Simulation summary

transition-state theory on RPBE//r²SCAN+rVV10 gives the etch step (*Ge)GeHF2 + H2O(g) → *GeH + GeHF2(OH)(g) (H2O breaking the last Ge-Ge back bond) on H/Ge(111) at a coverage of one H on every top-layer Ge atom (computational cell spanning 1.25 nm² in the surface plane) (remark: r2SCAN+rVV10 missed its lab check on barriers) a log₁₀[r(1 Torr, 25 °C)/s⁻¹] for reaction from the gas phase (r per free site) of -26.5, a log₁₀[r(1 Torr, 250 °C)/s⁻¹] for reaction from the gas phase (r per free site) of -13.9 and a log₁₀[r(1 Torr, 600 °C)/s⁻¹] for reaction from the gas phase (r per free site) of -7.0.

transition-state theory on RPBE//r²SCAN+rVV10 gives the reaction O-SiH2(SiH3)* + H2O → O-SiH2(OH)* + SiH4 (co-reactant's ligand exchange; following O-H* + Si3H8 → O-SiH2(SiH3)* + SiH4; the grafted Si is bonded to one O of the surface) on α-cristobalite SiO2(101) with a single-silanol density of 4.9 nm⁻² (calculated in a cell of 1.63 square nanometers) (remark: r2SCAN+rVV10 missed its lab check on barriers) a log10 of the pseudo-first-order rate constant (s⁻¹) for reaction of a free site with the gas at 1 Torr and 100 °C of -16.2, a log10 of the pseudo-first-order rate constant (s⁻¹) for reaction of a free site with the gas at 1 Torr and 200 °C of -12.6, a log10 of the pseudo-first-order rate constant (s⁻¹) for reaction of a free site with the gas at 1 Torr and 300 °C of -10.2, a log10 of the pseudo-first-order rate constant (s⁻¹) for reaction of a free site with the gas at 1 Torr and 400 °C of -8.6, a decadic logarithm of the unimolecular rate constant (s⁻¹) for reaction of the adsorbed complex at 100 °C of -8.9 and a decadic logarithm of the unimolecular rate constant (s⁻¹) for reaction of the adsorbed complex at 200 °C of -4.6.

transition-state theory on RPBE//r²SCAN+rVV10 predicts that the ligand transfer F* + SiCl2(CH3)2 → Cl* + SiFCl(CH3)2, which hands Cl to a top Si atom (originally bonded to 3 N and 1 F) on β-Si3N4(0001) with 6.0 F and 6.0 NH per nm² (1.50 nm² cell) (remark: r2SCAN+rVV10 missed its lab check on barriers) has a log10 of the rate of passing over the activation barrier in s⁻¹ per available site, gas reactant at 1 Torr, 150 °C of -37.0, a log10 of the rate of passing over the activation barrier in s⁻¹ per available site, gas reactant at 1 Torr, 250 °C of -30.0 and a log10 of the rate of passing over the activation barrier in s⁻¹ per available site, gas reactant at 1 Torr, 350 °C of -25.1.

transition-state theory on rev-vdW-DF2//r²SCAN+rVV10 gives the etch step CHF3(g) → CF2 (on 2 Si) + F (on 1 Si) + H (on 1 Si), with the surface's Si-Si parted (CHF3 breaking its C-F bond) on Si(111)(2×2) surface reconstructed with adatoms and rest atoms, no adsorbates (simulation cell with a 1.54 nm² cross-section parallel to the surface) (remark: not checked against measurements) a log10 of the rate of passing over the activation barrier in s⁻¹ per available site, gas reactant at 1 Torr, 25 °C of -9.9, a log10 of the rate of passing over the activation barrier in s⁻¹ per available site, gas reactant at 1 Torr, 250 °C of -4.7, a log10 of the rate of passing over the activation barrier in s⁻¹ per available site, gas reactant at 1 Torr, 600 °C of -1.7, a common logarithm of the elementary-step rate constant in s⁻¹ at 25 °C, referenced to the adsorbed state of -3.5, a common logarithm of the elementary-step rate constant in s⁻¹ at 250 °C, referenced to the adsorbed state of 3.1 and a common logarithm of the elementary-step rate constant in s⁻¹ at 600 °C, referenced to the adsorbed state of 6.6.

transition-state theory on RPBE//r²SCAN+rVV10 gives the ligand transfer F* + SiCl4 → Cl* + SiFCl3, which hands Cl to the added Zr atom (originally bonded to 6 F; already with 1 Cl in place of as many F) on β-ZrF4(100) with one added ZrF4 unit (simulation cell with a 1.54 nm² cross-section parallel to the surface) (remark: r2SCAN+rVV10 missed its lab check on barriers) a log10 of the rate of passing over the activation barrier in s⁻¹ per available site, gas reactant at 1 Torr, 150 °C of -15.4, a log10 of the rate of passing over the activation barrier in s⁻¹ per available site, gas reactant at 1 Torr, 250 °C of -12.4 and a log10 of the rate of passing over the activation barrier in s⁻¹ per available site, gas reactant at 1 Torr, 350 °C of -10.4.

transition-state theory on RPBE//r²SCAN+rVV10 predicts that the reaction OH* + N2H4 → NHNH2* + H2O (surface group's replacement) on hydroxylated rutile SnO2(110) (4.7 terminal OH nm⁻², 4.7 bridging OH nm⁻²) (cell cross-section 1.29 nm² parallel to the surface) (remark: not checked against measurements; a spin crossing wasn't calculated; charge probably enters the slab's conduction band, so it's sensitive to the k-mesh and method; sensitive to the slab's thickness) has a log10 of the gas-surface reaction rate in s⁻¹ per free site at a reactant gas pressure of 1 Torr and 100 °C of -6.2, a log10 of the gas-surface reaction rate in s⁻¹ per free site at a reactant gas pressure of 1 Torr and 200 °C of -4.5, a log10 of the gas-surface reaction rate in s⁻¹ per free site at a reactant gas pressure of 1 Torr and 300 °C of -3.3 and a log10 of the gas-surface reaction rate in s⁻¹ per free site at a reactant gas pressure of 1 Torr and 400 °C of -2.4.

transition-state theory on rev-vdW-DF2//r²SCAN+rVV10 predicts that the etch step CF3I(g) → CF3 (on 1 O) + I (on 1 Al), with the surface's O-Al and O-Al formed, and O-Al parted (CF3I breaking its C-I bond) on bare amorphous Al2O3 (1.11 nm² cell) (remark: not checked against measurements; one patch of a glass that a learned potential made) has a log₁₀[r(1 Torr, 25 °C)/s⁻¹] for reaction from the gas phase (r per free site) of -12.8, a log₁₀[r(1 Torr, 250 °C)/s⁻¹] for reaction from the gas phase (r per free site) of -6.7, a log₁₀[r(1 Torr, 600 °C)/s⁻¹] for reaction from the gas phase (r per free site) of -3.3, a decadic logarithm of the barrier-crossing rate constant in s⁻¹ from the adsorbed state at 25 °C of -9.2, a decadic logarithm of the barrier-crossing rate constant in s⁻¹ from the adsorbed state at 250 °C of 0.1 and a decadic logarithm of the barrier-crossing rate constant in s⁻¹ from the adsorbed state at 600 °C of 5.1.

transition-state theory on RPBE//r²SCAN+rVV10 predicts that the reaction N-H* + ZnEt2 → N-ZnEt* + C2H6 (first ligand exchange) on aminated monoclinic HfO2(001), with 3.8 bridging NH2 and 3.8 bridging OH per nm² (calculated in a cell of 1.06 square nanometers) (remark: r2SCAN+rVV10 missed its lab check on barriers) has a log10 of the pseudo-first-order rate constant (s⁻¹) for reaction of a free site with the gas at 1 Torr and 100 °C of -23.3, a log10 of the pseudo-first-order rate constant (s⁻¹) for reaction of a free site with the gas at 1 Torr and 200 °C of -18.2, a log10 of the pseudo-first-order rate constant (s⁻¹) for reaction of a free site with the gas at 1 Torr and 300 °C of -14.8 and a log10 of the pseudo-first-order rate constant (s⁻¹) for reaction of a free site with the gas at 1 Torr and 400 °C of -12.4.

transition-state theory on rev-vdW-DF2//r²SCAN+rVV10 predicts that the reaction SiH4(g) → SiH3* + H* (dissociative adsorption; SiH3 goes to the P atom and H to the In atom) at two bonded surface atoms (bare In and bare P) on bare InP(111)A-(2×2) (cell cross-section 1.80 nm² parallel to the surface) (remark: r2SCAN+rVV10 missed its lab check on barriers) has a log10 of the gas-surface reaction rate in s⁻¹ per free site at a reactant gas pressure of 1 Torr and 400 °C of -3.7, a log10 of the gas-surface reaction rate in s⁻¹ per free site at a reactant gas pressure of 1 Torr and 550 °C of -2.4 and a log10 of the gas-surface reaction rate in s⁻¹ per free site at a reactant gas pressure of 1 Torr and 700 °C of -1.5.

transition-state theory on HSE06-D3(BJ)//r²SCAN+rVV10 predicts that the reaction NH2(g) + H* → NH3(g) (abstraction by a radical) at a surface N atom on AlN (000-1) surface, H-covered (3/4 of top-layer atoms capped by H, 1.00 nm² supercell) (remark: r2SCAN+rVV10 missed its lab check on barriers; the barrier may be largely the molecule's release from another site) has a log10 of the pseudo-first-order rate constant (s⁻¹) for reaction of a free site with the gas at 1 Torr and 1100 °C of 3.5, a log10 of the pseudo-first-order rate constant (s⁻¹) for reaction of a free site with the gas at 1 Torr and 1350 °C of 3.7 and a log10 of the pseudo-first-order rate constant (s⁻¹) for reaction of a free site with the gas at 1 Torr and 1600 °C of 3.8.